Computed values

Compound & Symmetry & System & Functional & Remark & Result \\
\hline
amorphous SiO$_2$ surface bearing 4.1 OH groups per nm² & - & bis(2,4-dimethylpentadienyl)ruthenium adsorbed on a full inhibitor layer of (dimethylamino)trimethylsilane (bound by SiMe3(NMe2) + H* → SiC3H9* + C2H7N; 2.8 per nm²), less one molecule per cell,, 1.45 nm² cell, gas at 10 Pa & transition-state theory on ωB97M-V//r²SCAN+rVV10 & not checked against measurements; one patch of a glass that a learned potential made; the slab has a lower form; with estimated vibrations & base-10 logarithm of the equilibrium fractional coverage of the intact adsorbate at 250 °C, without reactions -7.7 \\
m-HfO$_2$ & - & $\mathrm{As_{i}}$ center, in the lowest form on its migration path & r2SCAN & not checked against measurements & lowest principal value of the defect elastic dipole, q = +3, Fermi energy at the valence-band maximum (expansion positive) 13.5 eV; intermediate principal component of the defect elastic dipole in charge state +3, Fermi energy at the valence-band maximum, positive for a defect that expands the host 24.3 eV; P$_1$ in the +3 charge state for E$_F$ = E$_v$ (elastic dipole principal values ordered P$_1$ ≥ P$_2$ ≥ P$_3$, positive for dilatation of the crystal) 31.5 eV \\
loss of a C atom from CC(CF$_3$)O* to the Ru(0001) surface, leaving CF$_3$CO* + C* & - & - & rev-vdW-DF2 & this method missed its lab check & activation barrier relative to the adsorbed reactant 0.58 eV \\
interstitial La impurity in hydrogenated silicon carbonitride dielectric (amorphous SiCN:H, [H] = 39 at.%) & - & charge +1, mean over cells & r2SCAN & the glass is a bond-switching model & Bader charge of lanthanum (La) at the beginning of the diffusion hop 1.99 e; net spin moment at the start of migration 0 μ_B; d$_{NN}$(La) in the initial state of migration 2.25 angstrom; strain energy of the amorphous host at the initial state of the hop 4.94 eV \\
amorphous InGaZnO4 & - & O atom (bonded to 2 Ga and 1 Zn; 3.15 Å from the defect) at interstitial H (charge +1; as a hydroxyl; nearest metals Ga at 2.3 Å, Ga at 2.4 Å, Zn at 2.6 Å, Zn at 2.6 Å and Ga at 2.9 Å) & r2SCAN & such values missed their lab check; a learned potential made the glass & ¹⁷O QCC (C_Q) -5.72 MHz; quadrupole asymmetry parameter η 0.75 \\
surface decomposition of CH$_3$CCH* to CH$_2$CCH* + H* on the Al termination of RuAl(100) & - & - & harmonic transition-state theory on rev-vdW-DF2 & this method missed its lab check on barriers; the program warned about an electronic state & log10(k$_f$/s⁻¹) at 200 °C -1.3; log10(k$_f$/s⁻¹) at 300 °C 1.1; log10(k$_f$/s⁻¹) at 400 °C 2.8 \\
hydroxylated monoclinic ZrO2(-111), with 4.5 bridging OH per nm² & - & B atom (in B2H6; bonded to 4 H, and to Zr of the surface) of reacted B2H6 (rearranged), coverage 0.75 per nm² & r²SCAN on r²SCAN+rVV10 geometries & other products may be lower & atoms-in-molecules (AIM) charge on B in the ground state 1.75 e; final-state Bader charge of B, including the core-hole charge -0.07 e; Bader electrons gained by the adsorbate upon core-hole creation (overestimates the charge transfer) 0.20 \\
OH/H-terminated Si(100)-(2×1) (one of each per dimer, all OH on the same side of the dimer row) & - & O atom (bonded to Mo; one of 2 alike) of intact adsorbed MoO2Cl2, coverage 0.85 per nm² & r²SCAN ΔSCF on r²SCAN+rVV10 geometries & not checked against measurements; at best metastable, as a reacted form is lower; less sure, as electrons probably drifted into a level that the hole pulls down & O 1s binding energy minus that of O bonded to Mo in gaseous MoO$_2$Cl$_2$ -3.21 eV; screening term in ΔE$_B$(O 1s) relative to Mo-bound O in MoO$_2$Cl$_2$(g) -2.59 eV \\
WC & P-6m2 & Ru on W's site, rich limits set by the pure elements or spontaneous vacancies, ignoring other compounds & r2SCAN & not checked against measurements & dissolution energy of Ru from bulk Ru (W-rich) 1.16 eV; dissolution energy of Ru from bulk Ru (C-rich) 0.70 eV \\
bare W(110) & - & reaction Mo(cht)(CO)3 → C10H7MoO3* + H* (by C-H scission; Mo(cht)(CO)3 = tricarbonyl(cycloheptatriene)molybdenum) at a full inhibitor layer of 3-hexyne (bound by hexyne → C6H9* + ½ H2; 3.4 per nm²), 1.48 nm² cell, gas at 10 Pa & transition-state theory on optB88-vdW//r²SCAN+rVV10 & not checked against measurements; assumes that the H is carried off; from a constrained structure, not a true saddle; the top may be a constrained point on the way into the layer; with estimated vibrations & log10(r$_{net}$ / s⁻¹) per site at 150 °C, competing reactions neglected -37.8; log10(r$_{net}$ / s⁻¹) per site at 250 °C, competing reactions neglected -31.4; log10(r$_{net}$ / s⁻¹) per site at 350 °C, competing reactions neglected -27.1 \\
SiH* dissociation to H* and Si* on the Mo(110) surface & - & - & harmonic transition-state theory on rev-vdW-DF2 & this method missed its lab check on barriers & log10(k$_f$/s⁻¹) at 200 °C 10.1; log10(k$_f$/s⁻¹) at 300 °C 10.6; log10(k$_f$/s⁻¹) at 400 °C 11.0; log10 of the reverse rate constant in s⁻¹ at 300 °C, per site at unit coverages 7.5 \\
Si-O bond breaking by aqueous H$_3$PO$_4$ etchant in a SiF$_3$-OB(OH)$_2$ cluster model of BSG (borosilicate glass) & - & 3 further explicit waters, etchant at 1 mol/L, associative path & ωB97M-V/C-PCM//B3LYP-D4 & this method missed its lab check; the change with temperature is unreliable; rough, as its top isn't a saddle & lg(k/s⁻¹) per bond from Eyring theory at 80 °C and c(etchant) = 1 mol/L 6.3; lg(k/s⁻¹) per bond from Eyring theory at 160 °C and c(etchant) = 1 mol/L 5.4 \\
F-43m InAs host with selenium incorporated at 3.7% of the arsenic lattice positions (6.6×10²⁰ cm⁻³) & - & periodic array of neutral dopants, at the undoped r2SCAN+rVV10 lattice, no spin-orbit coupling & HSE06 on r²SCAN geometries & not checked against measurements; the sampled k-points may miss some valleys & E$_F$ − E$_C$ 1.417 eV \\
gas-phase reaction Te(OMe)2 → TeH(OMe) + HCHO & - & - & ωB97M(2)//PBE0-D3(BJ) & not checked against measurements & Δ‡H at 298 K (one step) 191.0 kJ mol⁻¹ \\
surface reaction CNH$_2$_ads → CNH_ads + H_ads on HfN(100), Hf/N termination & - & - & harmonic transition-state theory on rev-vdW-DF2 & this method missed its lab check on barriers; the program warned about an electronic state & log10(k$_f$/s⁻¹) at 200 °C 6.8; log10(k$_f$/s⁻¹) at 300 °C 7.9; log10(k$_f$/s⁻¹) at 400 °C 8.7; log10 of the reverse rate constant in s⁻¹ at 300 °C, per site at unit coverages -1.5 \\
Si–N bond-breaking reaction between HF$_2$⁻ and a cluster mimicking silicon nitride (Si(NH$_2$)$_2$F-NHSiH$_3$) under aqueous conditions & - & 6 further explicit waters, etchant at 1 mol/L, associative path & ωB97M-V/C-PCM//B3LYP-D4 & this method missed its lab check & Gibbs free energy of the reactant complex relative to the separated reactants at 25 °C 38.4 kJ mol⁻¹; Gibbs free energy change at 25 °C from the separated reactants to transition state 1 (Si-F bond-forming step) 55.1 kJ mol⁻¹; free-energy difference at 25 °C (first intermediate, an adduct, minus separated reactants) -19.0 kJ mol⁻¹; free energy of intermediate 2 (an adduct) with respect to the isolated reactants at 25 °C 27.2 kJ mol⁻¹; ΔG(TS3, H transfer) vs. separated reactants at 25 °C 37.4 kJ mol⁻¹; Gibbs free energy of the third intermediate (adduct) relative to the separated reactants at 25 °C 14.6 kJ mol⁻¹ \\